{"compound": "monoclinic Ba₄GeBr₄", "space_group": "C2/m", "system": "(001) slab, d_slab = 10.0 Å", "method": "rev-vdW-DF2", "electron affinity (EA) [eV]": 2.76}
{"compound": "tetragonal HfPd₂Ag", "space_group": "P4/mmm", "method": "LDA", "electronic density of states near the Fermi level (within about 0.2 eV) [states/eV per atom]": 0.331, "mean Fermi velocity ⟨vF⟩ [10⁵ m/s]": 6.547}
{"compound": "orthorhombic In₃AsSSe₂", "space_group": "Pmn2₁", "system": "(100) slab, d_slab = 10.3 Å", "method": "HSE", "ionization energy [eV]": 6.02}
{"compound": "orthorhombic TiSbTe", "space_group": "Immm", "system": "(100) slab, d_slab = 11.1 Å", "method": "HISS", "WF [eV]": 4.53}
{"compound": "tetragonal RuIr₂NiAl₄", "space_group": "P4mm", "system": "Vac_Ir (q = 0) defect (8-fold site), 32-atom supercell, referenced to the pure elements", "method": "TM", "remark": "doubtful: it includes the strain energy of another functional's geometry", "formation energy E_f [eV]": 2.49}
{"compound": "tetragonal YB₄ (yttrium tetraboride)", "space_group": "P4/mbm", "system": "(101) slab, d_slab = 6.9 Å", "method": "TM", "WF [eV]": 4.07, "measured": "YB4 (phase not stated): work function 3.2 eV (1530 to 1890 K, Richardson value, powder cathode on Ta after conditioning, thermionic emission)"}
{"compound": "orthorhombic RbBaBr₃", "space_group": "Pmmn", "system": "(100) slab, d_slab = 7.3 Å", "method": "HSE", "ionization energy [eV]": 6.21}
{"compound": "monoclinic MnAuO₃", "space_group": "P2₁/m", "system": "(100) slab, d_slab = 4.4 Å", "method": "r²SCAN", "remark": "not the ground state", "γ_surf [J/m2]": 0.60}